First-principles data

Task: estimate the r2SCAN result for MgHfSe$_3$ in R$\bar{3}$, rhombohedral.
Answer: rigidity modulus 31 GPa and E 81 GPa

Task: estimate the r2SCAN result for Ti$_2$TaC$_2$As$_2$ in P$\bar{3}$m1, trigonal.
Answer: rigidity modulus 88 GPa and E 228 GPa

Q: What does r2SCAN give for NiP in P6$_3$/mmc, hexagonal?
A: The rigidity modulus is 72 GPa and the E is 191 GPa.

Q: What does r2SCAN+rVV10 give for KAlTe$_2$ in I4/mcm, tetragonal?
A: The rigidity modulus is 16 GPa and the E is 39 GPa.

Task: estimate the r2SCAN+rVV10 result for YBi2O6 in I4/mmm.
Answer: rigidity modulus 40 GPa and E 110 GPa

Q: What does r2SCAN give for Cs$_8$K$_4$La$_4$H$_3$F$_{21}$ in P$\bar{1}$, triclinic?
A: The rigidity modulus is 10 GPa and the E is 26 GPa.

Task: estimate the r2SCAN+rVV10 result for Li$_3$Ba$_4$CuP$_4$ in P6$_3$/mmc, hexagonal.
Answer: rigidity modulus 34 GPa and E 83 GPa

Task: estimate the r2SCAN result for Ba$_8$Zr$_3$Ta$_4$O$_{24}$ in Cmmm, orthorhombic.
Answer: rigidity modulus 83 GPa and E 208 GPa